Q: What does r²SCAN+rVV10 give for orthorhombic Ti₃Mn [Immm]?
A: The modulus of rigidity (G) is 76 GPa and the modulus of elasticity is 194 GPa.